SevenNet-l3i5 (machine-learned potential) run on Sr2HfZrO6 (#124), +1.5% biaxial strain in the (001) plane finished: cell volume per atom = 14 Å³/atom
vdW-DF2 run on HfZrO4 (Pc), -0.5% biaxial strain in the (010) plane finished: cell volume per atom = 12 Å³/atom